Simulation summary

RPBE on rescaled PBEsol geometries predicts that the [3-31] step on the (110) surface of MoSi2 (molybdenum disilicide) (C11b structure, unreconstructed, one layer high) (remark: the same calculation in r2SCAN+rVV10 missed its lab check; not converged with the slab's thickness or the k-mesh) has an edge energy per length divided by that of the step parallel to [1-10] of 2.71.